DFT results

With r²SCAN, we obtain for the Ca4Se3(10-11) surface (R-3m) (slab thickness = 10.6 Å) a nearest-neighbor distance averaged over all atoms of 2.823 Å, a distance between the top and bottom atomic planes of the slab of 10.23 Å and a minimum distance between any two atoms of 2.700 Å.
Calculations on the Ag2Te2Se(010) surface (C2/m) (slab thickness = 8.2 Å) with GGA-PBEsol yield a nearest-neighbor distance averaged over all atoms of 2.657 Å, a distance between the top and bottom atomic planes of the slab of 6.677 Å and a minimum distance between any two atoms of 2.593 Å.
With r²SCAN, we obtain for the BiCu3S4(110) surface (Pmn21) (slab thickness = 9.9 Å) a nearest-neighbor distance averaged over all atoms of 2.269 Å, a distance between the top and bottom atomic planes of the slab of 9.507 Å and a minimum distance between any two atoms of 2.155 Å.
Calculations on the Au8Pt(001) surface (I4/mmm) (slab thickness = 4.1 Å) with r²SCAN yield a nearest-neighbor distance averaged over all atoms of 2.804 Å, a distance between the top and bottom atomic planes of the slab of 2.201 Å and a minimum distance between any two atoms of 2.765 Å.
With GGA-PBEsol, we obtain for the HgK2Te2(001) surface (C2/m) (slab thickness = 8.4 Å) a nearest-neighbor distance averaged over all atoms of 2.971 Å, a distance between the top and bottom atomic planes of the slab of 5.295 Å and a minimum distance between any two atoms of 2.607 Å.
With r²SCAN, we obtain for the CuPd3(0001) surface (P63/mmc) (slab thickness = 4.4 Å) a nearest-neighbor distance averaged over all atoms of 2.644 Å, a distance between the top and bottom atomic planes of the slab of 2.239 Å and a minimum distance between any two atoms of 2.644 Å.
Calculations on the (10-11) surface of Ir2Rh (P-3m1) (11.0 Å film) with r²SCAN yield a nearest-neighbor distance averaged over all atoms of 2.637 Å, a distance between the top and bottom atomic planes of the slab of 9.960 Å and a minimum distance between any two atoms of 2.593 Å.
Calculations on the NiCaGe(100) surface (P4/nmm) (slab thickness = 10.3 Å) with r²SCAN yield a nearest-neighbor distance averaged over all atoms of 2.518 Å, a distance between the top and bottom atomic planes of the slab of 8.614 Å and a minimum distance between any two atoms of 2.306 Å.
Calculations on the (110) surface of Y2NiF8 (C2/m) (11.0 Å film) with HSE yield a nearest-neighbor distance averaged over all atoms of 2.044 Å, a distance between the top and bottom atomic planes of the slab of 10.77 Å and a minimum distance between any two atoms of 1.912 Å.
With HSE, we obtain for the HfO2(001) surface (C2/m) (slab thickness = 8.1 Å) a nearest-neighbor distance averaged over all atoms of 1.951 Å, a distance between the top and bottom atomic planes of the slab of 7.004 Å and a minimum distance between any two atoms of 1.927 Å.
Calculations on the (11-20) surface of InSbSe2 (R-3m) (6.2 Å film) with r²SCAN yield a nearest-neighbor distance averaged over all atoms of 2.857 Å, a distance between the top and bottom atomic planes of the slab of 4.508 Å and a minimum distance between any two atoms of 2.769 Å.
Calculations on the Ni4Zr3Si2(10-10) surface (P-62m) (slab thickness = 21.8 Å) with r²SCAN yield a nearest-neighbor distance averaged over all atoms of 2.445 Å, a distance between the top and bottom atomic planes of the slab of 20.50 Å and a minimum distance between any two atoms of 2.389 Å.